Computed values

Compound  Theory  Remark  Activation barrier relative to the adsorbed reactant [eV]
*CH3Cl → *CH3 + *Cl on C54-TiSi2(111) (Si-terminated)  RPBE//rev-vdW-DF2  the reactant is unbound in this method, so this means little  0.91